crystal  symmetry  theory  min. optical phonon freq. at Γ (imag. as negative) [cm^-1]
CuPt-ordered InGaP2  R3m  GFN1-xTB (tight binding)  53.91
hcp Ag  -  GFN1-xTB (tight binding)  65.82